Relaxed structures from a DFT study of Sn at the coincidence interface of Ru(0001) with N-terminated TiN(111)

They can include metastable forms and reference structures, such as a clean host or a free molecule. Learned potentials proposed many of the starting structures, and made any amorphous part.

A periodic cell (N52Ru95SnTi39), relaxed in r2SCAN with the first 42 atoms held:
187
Lattice="10.8172 0 0 -5.4086 9.368 0 0 0 21.232" pbc="T T T"
Ti 9.142 0.447 17.533
Ti 2.053 4.12 17.533
Ti -0.006 6.266 17.526
Ti 2.904 6.96 17.526
Ti -2.039 8.423 17.533
Ti 0.849 9.133 17.526
Ti 4.146 1.973 17.613
Ti 7.047 2.635 17.568
Ti -0.863 3.334 17.613
Ti 4.995 4.84 17.568
Ti -2.886 5.515 17.568
Ti 5.872 7.684 17.613
Ti 1.249 1.207 17.658
N 6.658 4.33 18.434
N 5.812 1.442 18.498
N 8.687 2.13 18.496
N 3.737 3.673 18.496
N -1.236 5.042 18.498
N 4.58 6.506 18.498
N -3.269 7.188 18.496
N 1.652 5.78 18.646
N -0.401 7.94 18.646
N 2.496 8.638 18.646
N 2.963 0.699 18.653
N 0.832 2.946 18.653
N 5.36 9.345 18.653
Ru 1.287 4.35 20.306
Ru -1.457 8.971 20.306
Ru 3.917 9.037 20.306
Ru 2.669 1.918 20.371
Ru 5.381 1.933 20.412
Ru 8.085 2.048 20.424
Ru -0.076 2.082 20.371
Ru 3.967 4.235 20.424
Ru 6.658 4.33 20.426
Ru -1.445 4.423 20.412
Ru 2.571 6.641 20.393
Ru 5.22 6.634 20.412
Ru -2.897 6.708 20.424
Ru -0.116 6.714 20.393
Ru -4.254 8.991 20.371
Ru 1.291 9.004 20.393
Ru -0.106 0.435 1.205
Ru 2.593 0.418 1.208
Ru 5.295 0.414 1.222
Ru 8.013 0.43 1.206
Ru -1.439 2.777 1.233
Ru 1.26 2.766 1.206
Ru 3.95 2.752 1.238
Ru 6.661 2.773 1.246
Ru -2.813 5.111 1.243
Ru -0.087 5.107 1.215
Ru 2.602 5.104 1.207
Ru 5.308 5.102 1.244
Ru -4.175 7.465 1.234
Ru -1.459 7.456 1.209
Ru 1.248 7.453 1.203
Ru 3.949 7.467 1.228
Ru -0.097 1.992 3.348
Ru 8.011 1.994 3.345
Ru -1.454 4.338 3.349
Ru 1.255 4.327 3.332
Ru -2.808 6.667 3.341
Ru -0.106 6.67 3.332
Ru 2.601 6.667 3.336
Ru -1.457 9.006 3.337
Ru 1.251 9.012 3.344
Ru 3.949 9.018 3.334
Ru 2.605 1.98 3.356
Ru 5.314 1.98 3.353
Ru 3.957 4.322 3.356
Ru 6.662 4.324 3.352
Ru 5.3 6.665 3.35
Ru -4.165 9.012 3.358
Ru -0.093 0.425 5.482
Ru 2.601 0.427 5.496
Ru 5.304 0.422 5.519
Ru 7.99 0.43 5.485
Ru -1.456 2.757 5.486
Ru 1.243 2.763 5.492
Ru 3.95 2.773 5.5
Ru 6.649 2.767 5.498
Ru -2.805 5.097 5.496
Ru -0.104 5.102 5.509
Ru 2.6 5.097 5.486
Ru 5.311 5.098 5.481
Ru -1.449 7.45 5.502
Ru 3.956 7.449 5.51
Ru -4.139 7.457 5.472
Ru 1.236 7.458 5.483
Ru 3.947 9.042 7.545
Ru -0.104 1.974 7.593
Ru 2.598 1.986 7.607
Ru 5.303 1.987 7.644
Ru 7.988 1.989 7.622
Ru -1.462 4.313 7.64
Ru 1.253 4.317 7.599
Ru 3.974 4.353 7.634
Ru -2.792 6.635 7.608
Ru 5.346 6.642 7.572
Ru -0.093 6.663 7.632
Ru 2.576 6.66 7.571
Ru -4.155 9.004 7.606
Ru -1.465 9.008 7.612
Ru 6.658 4.319 7.663
Ru 1.247 8.998 7.653
Ru -0.05 0.389 9.677
Ru 5.295 0.446 9.708
Ru 7.956 0.423 9.723
Ru 2.619 0.472 9.659
Ru -1.496 2.65 9.676
Ru 6.595 2.715 9.748
Ru 1.188 2.764 9.651
Ru 3.886 2.864 9.687
Ru -0.13 5.078 9.689
Ru 2.53 5.102 9.692
Ru -3.975 7.445 9.676
Ru 1.191 7.442 9.742
Ru -1.402 7.464 9.663
Sn 3.984 7.457 9.749
Ru -2.74 5.058 9.78
Ru 5.369 5.123 9.768
N 6.667 4.341 11.348
N -0.38 7.942 11.45
N 5.844 1.431 11.48
N -1.235 5.092 11.469
N 1.674 5.803 11.481
N 2.514 8.654 11.543
N 2.913 0.693 11.629
N 8.773 2.172 11.576
N 0.864 2.915 11.629
N 3.725 3.594 11.585
N 4.532 6.505 11.624
N -3.366 7.247 11.597
N 10.757 0.01 11.658
Ti 7.519 0.969 12.534
Ti -0.39 1.722 12.512
Ti 2.514 2.38 12.512
Ti 5.423 3.098 12.486
Ti 8.354 3.884 12.49
Ti 0.424 4.604 12.543
Ti 6.211 6.018 12.502
Ti -1.665 6.776 12.53
Ti -3.789 8.905 12.514
Ti 4.597 0.231 12.551
Ti 3.299 5.268 12.566
Ti 1.26 7.462 12.585
Ti 4.132 8.2 12.712
N 4.168 1.937 13.847
N 7.067 2.664 13.816
N -0.839 3.381 13.845
N 5.005 4.806 13.831
N -2.913 5.529 13.811
N -0.009 6.257 13.828
N 0.83 9.145 13.837
N 9.15 0.5 13.889
N 1.247 1.214 13.9
N 2.068 4.094 13.865
N 2.898 6.968 13.868
N 5.837 7.693 13.879
N -2.071 8.424 13.855
Ti 5.817 1.435 15.04
Ti 8.733 2.162 15.041
Ti 3.744 3.614 15.048
Ti 6.662 4.33 15.01
Ti -1.233 5.062 15.039
Ti 1.665 5.804 15.05
Ti -3.323 7.218 15.041
Ti -0.404 7.918 15.046
Ti 0.009 0.014 15.103
Ti 2.923 0.732 15.072
Ti 0.827 2.904 15.073
Ti 4.565 6.504 15.067
Ti 2.46 8.651 15.071
N 7.49 0.972 16.247
N 5.406 3.128 16.214
N 8.325 3.855 16.213
N 3.321 5.287 16.247
N 6.244 6.016 16.219
N -1.661 6.74 16.242
N 4.579 0.25 16.257
N -0.404 1.695 16.293
N 2.49 2.401 16.287
N 0.413 4.573 16.258
N 1.242 7.454 16.274
N 4.16 8.175 16.269
N -3.745 8.91 16.293

A periodic cell (N52Ru95SnTi39), relaxed in r2SCAN with the first 42 atoms held:
187
Lattice="10.8172 0 0 -5.4086 9.368 0 0 0 21.232" pbc="T T T"
Ti 9.142 0.447 17.533
Ti 2.053 4.12 17.533
Ti -0.006 6.266 17.526
Ti 2.904 6.96 17.526
Ti -2.039 8.423 17.533
Ti 0.849 9.133 17.526
Ti 4.146 1.973 17.613
Ti 7.047 2.635 17.568
Ti -0.863 3.334 17.613
Ti 4.995 4.84 17.568
Ti -2.886 5.515 17.568
Ti 5.872 7.684 17.613
Ti 1.249 1.207 17.658
N 6.658 4.33 18.434
N 5.812 1.442 18.498
N 8.687 2.13 18.496
N 3.737 3.673 18.496
N -1.236 5.042 18.498
N 4.58 6.506 18.498
N -3.269 7.188 18.496
N 1.652 5.78 18.646
N -0.401 7.94 18.646
N 2.496 8.638 18.646
N 2.963 0.699 18.653
N 0.832 2.946 18.653
N 5.36 9.345 18.653
Ru 1.287 4.35 20.306
Ru -1.457 8.971 20.306
Ru 3.917 9.037 20.306
Ru 2.669 1.918 20.371
Ru 5.381 1.933 20.412
Ru 8.085 2.048 20.424
Ru -0.076 2.082 20.371
Ru 3.967 4.235 20.424
Ru 6.658 4.33 20.426
Ru -1.445 4.423 20.412
Ru 2.571 6.641 20.393
Ru 5.22 6.634 20.412
Ru -2.897 6.708 20.424
Ru -0.116 6.714 20.393
Ru -4.254 8.991 20.371
Ru 1.291 9.004 20.393
Ru -0.106 0.437 1.22
Ru 2.593 0.42 1.204
Ru 5.294 0.417 1.219
Ru 8.013 0.434 1.205
Ru -1.441 2.778 1.235
Ru 1.259 2.768 1.203
Ru 3.949 2.753 1.238
Ru 6.662 2.775 1.248
Ru -2.817 5.112 1.245
Ru -0.088 5.11 1.215
Ru 2.602 5.106 1.209
Ru 5.306 5.106 1.248
Ru -4.176 7.464 1.233
Ru -1.46 7.456 1.206
Ru 1.247 7.454 1.202
Ru 3.948 7.468 1.218
Ru -1.458 4.345 3.347
Ru 1.255 4.335 3.332
Ru -2.812 6.67 3.343
Ru -0.108 6.673 3.332
Ru 2.599 6.669 3.331
Ru -1.456 9.008 3.331
Ru 1.247 9.015 3.332
Ru 3.944 9.02 3.335
Ru -0.102 1.996 3.351
Ru 2.603 1.982 3.362
Ru 5.311 1.984 3.354
Ru 8.008 1.993 3.357
Ru 3.956 4.326 3.352
Ru 6.655 4.331 3.359
Ru 5.293 6.667 3.361
Ru -4.166 9.014 3.351
Ru -0.106 0.427 5.486
Ru 2.611 0.439 5.473
Ru 5.298 0.434 5.508
Ru 7.991 0.435 5.487
Ru -1.473 2.775 5.472
Ru 1.252 2.781 5.471
Ru 3.941 2.774 5.502
Ru 6.647 2.777 5.509
Ru -2.815 5.105 5.495
Ru -0.107 5.111 5.506
Ru 2.597 5.118 5.502
Ru 5.308 5.123 5.509
Ru -4.16 7.439 5.473
Ru 3.951 7.445 5.494
Ru -1.455 7.454 5.502
Ru 1.245 7.454 5.499
Ru -0.116 2.004 7.533
Ru -4.139 9.007 7.537
Ru 3.928 9.017 7.548
Ru 2.582 1.988 7.61
Ru 5.299 2.002 7.646
Ru 7.984 1.998 7.633
Ru -1.47 4.331 7.626
Ru 1.251 4.335 7.592
Ru 3.968 4.351 7.632
Ru -2.805 6.646 7.61
Ru -0.098 6.667 7.637
Ru 2.593 6.685 7.63
Ru -1.46 9.012 7.597
Ru 1.23 9.01 7.628
Ru 6.65 4.334 7.676
Ru 5.303 6.681 7.655
Ru 7.934 0.387 9.687
Ru 2.675 0.476 9.662
Ru 5.291 0.463 9.693
Ru -1.53 2.7 9.694
Ru 1.208 2.815 9.664
Ru 3.87 2.86 9.683
Ru -0.149 5.068 9.692
Ru 2.544 5.151 9.681
Ru -4.018 7.412 9.684
Ru 3.954 7.418 9.735
Ru -1.41 7.479 9.675
Ru 1.246 7.458 9.71
Sn -0.067 0.395 9.752
Ru 6.579 2.727 9.793
Ru -2.74 5.064 9.761
Ru 5.303 5.207 9.785
N 6.655 4.329 11.312
N 5.86 1.422 11.475
N -1.23 5.088 11.478
N 1.658 5.785 11.472
N 4.546 6.492 11.495
N -0.386 7.938 11.459
N 2.518 8.629 11.469
N 2.908 0.687 11.64
N 8.813 2.159 11.603
N 0.846 2.883 11.649
N 3.733 3.569 11.582
N -3.355 7.247 11.602
N -0.021 0.04 11.803
Ti 4.607 0.226 12.541
Ti 7.542 0.953 12.525
Ti 2.508 2.373 12.51
Ti 5.426 3.086 12.498
Ti 8.351 3.873 12.459
Ti 0.44 4.593 12.541
Ti 3.308 5.255 12.529
Ti 6.21 6.017 12.491
Ti -1.662 6.76 12.53
Ti 1.252 7.45 12.572
Ti 4.136 8.151 12.6
Ti -3.742 8.883 12.581
Ti -0.397 1.739 12.663
N 4.175 1.933 13.848
N 7.073 2.655 13.809
N 5.004 4.807 13.81
N -2.912 5.518 13.809
N 0 6.251 13.824
N 2.912 6.962 13.839
N 0.837 9.137 13.827
N 9.139 0.478 13.895
N 1.266 1.218 13.939
N -0.842 3.388 13.869
N 2.077 4.094 13.859
N 5.834 7.669 13.875
N -2.064 8.416 13.863
Ti 5.824 1.425 15.037
Ti 3.75 3.62 15.038
Ti 6.66 4.328 15
Ti -1.225 5.05 15.034
Ti 1.67 5.802 15.043
Ti 4.566 6.495 15.048
Ti -0.4 7.916 15.042
Ti 2.472 8.65 15.05
Ti 2.927 0.738 15.085
Ti 8.716 2.168 15.061
Ti 0.841 2.901 15.1
Ti -3.316 7.201 15.052
Ti -5.405 9.362 15.108
N 7.49 0.964 16.247
N 5.409 3.126 16.211
N 8.323 3.851 16.217
N 3.324 5.286 16.242
N 6.245 6.01 16.215
N -1.659 6.739 16.242
N 4.587 0.245 16.259
N -0.403 1.689 16.296
N 2.497 2.401 16.294
N 0.417 4.578 16.262
N 1.248 7.451 16.267
N 4.16 8.168 16.264
N -3.744 8.902 16.294

A periodic cell (N52Ru95SnTi39), relaxed in r2SCAN with the first 42 atoms held:
187
Lattice="10.8172 0 0 -5.4086 9.368 0 0 0 21.232" pbc="T T T"
Ti 9.142 0.447 17.533
Ti 2.053 4.12 17.533
Ti -0.006 6.266 17.526
Ti 2.904 6.96 17.526
Ti -2.039 8.423 17.533
Ti 0.849 9.133 17.526
Ti 4.146 1.973 17.613
Ti 7.047 2.635 17.568
Ti -0.863 3.334 17.613
Ti 4.995 4.84 17.568
Ti -2.886 5.515 17.568
Ti 5.872 7.684 17.613
Ti 1.249 1.207 17.658
N 6.658 4.33 18.434
N 5.812 1.442 18.498
N 8.687 2.13 18.496
N 3.737 3.673 18.496
N -1.236 5.042 18.498
N 4.58 6.506 18.498
N -3.269 7.188 18.496
N 1.652 5.78 18.646
N -0.401 7.94 18.646
N 2.496 8.638 18.646
N 2.963 0.699 18.653
N 0.832 2.946 18.653
N 5.36 9.345 18.653
Ru 1.287 4.35 20.306
Ru -1.457 8.971 20.306
Ru 3.917 9.037 20.306
Ru 2.669 1.918 20.371
Ru 5.381 1.933 20.412
Ru 8.085 2.048 20.424
Ru -0.076 2.082 20.371
Ru 3.967 4.235 20.424
Ru 6.658 4.33 20.426
Ru -1.445 4.423 20.412
Ru 2.571 6.641 20.393
Ru 5.22 6.634 20.412
Ru -2.897 6.708 20.424
Ru -0.116 6.714 20.393
Ru -4.254 8.991 20.371
Ru 1.291 9.004 20.393
Ru -0.108 0.437 1.208
Ru 2.593 0.42 1.208
Ru 5.293 0.413 1.217
Ru 8.013 0.428 1.207
Ru -1.44 2.776 1.24
Ru 1.258 2.768 1.208
Ru 3.949 2.752 1.24
Ru -2.816 5.111 1.25
Ru -0.085 5.108 1.217
Ru 2.599 5.107 1.207
Ru 5.309 5.104 1.25
Ru -4.174 7.464 1.24
Ru -1.459 7.457 1.207
Ru 1.248 7.453 1.209
Ru 3.946 7.471 1.217
Ru 6.66 2.777 1.25
Ru 5.304 1.977 3.344
Ru 8.018 1.989 3.344
Ru -1.446 4.336 3.345
Ru 1.253 4.332 3.337
Ru 3.95 4.322 3.344
Ru -2.814 6.678 3.344
Ru -0.104 6.674 3.346
Ru 2.599 6.672 3.346
Ru 5.294 6.678 3.344
Ru -1.456 9.009 3.337
Ru 1.249 9.013 3.346
Ru 3.948 9.017 3.337
Ru -0.101 1.993 3.354
Ru 2.604 1.983 3.353
Ru 6.657 4.331 3.381
Ru -4.167 9.013 3.353
Ru -0.105 0.423 5.49
Ru 2.601 0.432 5.49
Ru 5.297 0.432 5.515
Ru 8.008 0.421 5.5
Ru 6.65 2.747 5.454
Ru -1.458 2.767 5.496
Ru 1.242 2.771 5.49
Ru 3.947 2.772 5.496
Ru -2.787 5.12 5.455
Ru -0.105 5.106 5.515
Ru 2.592 5.115 5.5
Ru 5.285 5.129 5.454
Ru -4.16 7.456 5.496
Ru -1.453 7.458 5.5
Ru 1.246 7.454 5.514
Ru 3.956 7.458 5.515
Ru -0.108 1.983 7.602
Ru 2.595 1.994 7.603
Ru 8.019 1.964 7.632
Ru 1.255 4.334 7.62
Ru 3.924 4.334 7.633
Ru -2.795 6.695 7.633
Ru -0.103 6.665 7.65
Ru -4.155 9.015 7.603
Ru -1.459 9.007 7.62
Ru 3.945 9.021 7.622
Ru 5.275 1.963 7.662
Ru -1.421 4.319 7.661
Sn 6.654 4.331 7.735
Ru 2.604 6.68 7.651
Ru 5.293 6.71 7.663
Ru 1.238 9.016 7.65
Ru -0.071 0.381 9.661
Ru 5.278 0.444 9.708
Ru 7.996 0.365 9.69
Ru 2.624 0.479 9.66
Ru -1.493 2.658 9.688
Ru 1.19 2.766 9.66
Ru 3.872 2.856 9.687
Ru -0.109 5.081 9.707
Ru 2.547 5.153 9.69
Ru -4.05 7.478 9.687
Ru -1.4 7.476 9.69
Ru 1.243 7.454 9.729
Ru 3.976 7.469 9.711
Ru 6.569 2.683 9.994
Ru -2.693 5.077 9.994
Ru 5.271 5.232 9.999
N 6.659 4.328 11.31
N 5.836 1.427 11.487
N -1.233 5.071 11.488
N 1.655 5.789 11.482
N 4.555 6.496 11.488
N -0.391 7.937 11.478
N 2.491 8.634 11.478
N 10.783 0.021 11.633
N 2.92 0.69 11.632
N 8.787 2.189 11.587
N 0.864 2.913 11.633
N 3.74 3.556 11.587
N -3.367 7.246 11.585
Ti 7.536 0.958 12.522
Ti -0.39 1.713 12.51
Ti 2.507 2.374 12.511
Ti 3.302 5.256 12.52
Ti -1.675 6.776 12.522
Ti -3.776 8.904 12.51
Ti 4.598 0.227 12.566
Ti 5.404 3.088 12.569
Ti 8.361 3.866 12.569
Ti 0.427 4.599 12.565
Ti 6.214 6.038 12.567
Ti 1.25 7.454 12.582
Ti 4.135 8.167 12.567
N 7.074 2.654 13.82
N 4.999 4.809 13.82
N -2.915 5.529 13.819
N -0.007 6.255 13.83
N 2.916 6.963 13.831
N 0.841 9.14 13.831
N 9.157 0.476 13.857
N 1.25 1.208 13.901
N 4.168 1.935 13.857
N -0.839 3.371 13.857
N 2.071 4.095 13.857
N 5.829 7.685 13.856
N -2.069 8.422 13.857
Ti 5.831 1.428 15.045
Ti 8.727 2.161 15.041
Ti 3.745 3.624 15.041
Ti 6.658 4.33 15.031
Ti -1.234 5.065 15.044
Ti 1.672 5.8 15.045
Ti 4.559 6.498 15.045
Ti -3.314 7.206 15.04
Ti -0.393 7.913 15.045
Ti 2.47 8.646 15.046
Ti 2.925 0.735 15.076
Ti 0.82 2.895 15.076
Ti 5.411 9.361 15.076
N 7.497 0.96 16.245
N 5.406 3.126 16.219
N 8.328 3.848 16.219
N 3.32 5.29 16.245
N 6.242 6.018 16.218
N -1.659 6.742 16.245
N 4.581 0.247 16.257
N -0.401 1.684 16.288
N 2.487 2.399 16.287
N 0.416 4.573 16.257
N 1.25 7.453 16.268
N 4.16 8.171 16.257
N -3.747 8.909 16.287

A slab (N52Ru96SnTi39), relaxed in r2SCAN with the first 42 atoms held:
188
Lattice="10.8172 0 0 -5.4086 9.368 0 0 0 32.32" pbc="T T F"
Ti 9.144 0.447 12.426
Ti 2.055 4.119 12.426
Ti -0.004 6.265 12.419
Ti 2.906 6.959 12.419
Ti -2.037 8.423 12.426
Ti 0.85 9.132 12.419
Ti 4.148 1.972 12.506
Ti 7.049 2.635 12.461
Ti -0.861 3.333 12.506
Ti 4.997 4.84 12.461
Ti -2.885 5.514 12.461
Ti 5.874 7.683 12.506
Ti 1.251 1.207 12.551
N 6.66 4.33 13.327
N 5.814 1.442 13.391
N 8.689 2.129 13.389
N 3.739 3.672 13.389
N -1.234 5.041 13.391
N 4.582 6.506 13.391
N -3.267 7.187 13.389
N 2.965 0.698 13.546
N 0.834 2.946 13.546
N 1.654 5.78 13.539
N -0.399 7.939 13.539
N 2.498 8.637 13.539
N 5.362 9.345 13.546
Ru 1.289 4.349 15.199
Ru -1.455 8.971 15.199
Ru 3.919 9.037 15.199
Ru 2.671 1.917 15.264
Ru 5.382 1.933 15.306
Ru 8.087 2.047 15.318
Ru -0.074 2.081 15.264
Ru 3.969 4.234 15.318
Ru 6.66 4.33 15.319
Ru -1.444 4.422 15.306
Ru 2.573 6.64 15.287
Ru 5.222 6.634 15.306
Ru -2.895 6.707 15.318
Ru -0.114 6.713 15.287
Ru -4.252 8.99 15.264
Ru 1.293 9.004 15.287
Sn 1.251 1.207 4.922
N 0.062 0.061 6.458
N 2.837 0.75 6.458
N 5.81 1.442 6.491
N 8.759 2.156 6.525
N 0.853 2.81 6.458
N 3.727 3.598 6.525
N 6.659 4.33 6.493
N -1.232 5.038 6.491
N 1.661 5.757 6.486
N 4.583 6.51 6.491
N -3.326 7.235 6.525
N -0.423 7.945 6.486
N 2.514 8.655 6.487
Ti 4.57 0.244 7.251
Ti 7.473 0.962 7.271
Ti 5.418 3.131 7.273
Ti 8.317 3.854 7.272
Ti 0.425 4.564 7.251
Ti 3.336 5.309 7.271
Ti 6.242 6.004 7.272
Ti -1.648 6.718 7.271
Ti 1.251 7.452 7.251
Ti 4.165 8.182 7.251
Ti -0.471 1.703 7.409
Ti 2.541 2.45 7.409
Ti -3.727 8.836 7.409
N 0.002 6.244 8.746
N 2.922 6.975 8.747
N 0.829 9.138 8.747
N 9.171 0.486 8.774
N 1.251 1.207 8.846
N 4.145 1.924 8.776
N 7.07 2.651 8.772
N -0.817 3.355 8.776
N 2.074 4.076 8.774
N 5 4.814 8.772
N -2.909 5.525 8.772
N 5.833 7.71 8.776
N -2.085 8.427 8.774
Ti 5.799 1.434 9.921
Ti 8.723 2.155 9.948
Ti 3.744 3.629 9.949
Ti 6.659 4.33 9.894
Ti -1.22 5.032 9.92
Ti 1.677 5.784 9.909
Ti 4.582 6.522 9.921
Ti -3.307 7.205 9.948
Ti -0.407 7.917 9.909
Ti 2.483 8.656 9.909
Ti 0.011 0.007 9.982
Ti 2.909 0.734 9.982
Ti 0.832 2.88 9.982
N 4.584 0.238 11.143
N 7.489 0.96 11.125
N 5.408 3.125 11.108
N 8.329 3.848 11.108
N 0.423 4.578 11.143
N 3.326 5.297 11.125
N 6.242 6.016 11.108
N -1.654 6.733 11.125
N 1.251 7.452 11.133
N 4.154 8.173 11.143
N -0.41 1.69 11.187
N 2.5 2.403 11.187
N -3.746 8.896 11.187
Ru -0.107 0.437 17.337
Ru 2.591 0.417 17.337
Ru 5.293 0.413 17.346
Ru 8.014 0.429 17.336
Ru 1.259 2.764 17.337
Ru -0.087 5.106 17.347
Ru 2.6 5.103 17.336
Ru -1.462 7.455 17.336
Ru 1.248 7.452 17.334
Ru 3.947 7.468 17.347
Ru 3.949 2.749 17.364
Ru -1.439 2.775 17.364
Ru 6.662 2.774 17.373
Ru -2.816 5.111 17.374
Ru 5.307 5.102 17.373
Ru -4.176 7.464 17.364
Ru -0.102 1.99 19.492
Ru 2.599 1.978 19.491
Ru 5.309 1.982 19.484
Ru 8.01 1.992 19.485
Ru -1.459 4.335 19.485
Ru 1.252 4.325 19.472
Ru 3.953 4.32 19.485
Ru 6.654 4.328 19.495
Ru -2.818 6.67 19.485
Ru -0.109 6.67 19.466
Ru 2.599 6.667 19.466
Ru 5.295 6.666 19.484
Ru -4.17 9.013 19.491
Ru -1.464 9.007 19.472
Ru 1.247 9.014 19.466
Ru 3.949 9.018 19.471
Ru -0.112 0.423 21.64
Ru 2.595 0.423 21.641
Ru 5.299 0.421 21.637
Ru 8.003 0.421 21.633
Ru -1.461 2.766 21.634
Ru 1.242 2.768 21.64
Ru 3.945 2.764 21.634
Ru 6.651 2.764 21.639
Ru -2.813 5.11 21.639
Ru -0.108 5.111 21.637
Ru 2.59 5.11 21.632
Ru 5.296 5.109 21.639
Ru -4.168 7.452 21.635
Ru -1.46 7.452 21.633
Ru 1.242 7.45 21.627
Ru 3.943 7.451 21.637
Ru -0.113 1.984 23.771
Ru 2.59 1.984 23.771
Ru 5.295 1.984 23.769
Ru 8.001 1.984 23.768
Ru -1.465 4.326 23.769
Ru 1.239 4.327 23.767
Ru 3.942 4.326 23.768
Ru 6.647 4.327 23.771
Ru -2.817 6.67 23.769
Ru -0.113 6.67 23.767
Ru 2.59 6.668 23.767
Ru 5.295 6.669 23.769
Ru -4.17 9.011 23.771
Ru -1.466 9.011 23.767
Ru 1.24 9.01 23.767
Ru 3.943 9.011 23.767
Ru -0.112 0.423 25.817
Ru 2.591 0.425 25.817
Ru 5.298 0.421 25.814
Ru 7.999 0.421 25.814
Ru -1.465 2.766 25.814
Ru 1.238 2.765 25.817
Ru 3.943 2.764 25.813
Ru 6.648 2.764 25.812
Ru -2.817 5.108 25.812
Ru -0.113 5.111 25.814
Ru 2.59 5.108 25.814
Ru 5.294 5.107 25.812
Ru -4.171 7.449 25.814
Ru 1.239 7.449 25.812
Ru 3.94 7.448 25.814
Ru -1.464 7.45 25.814
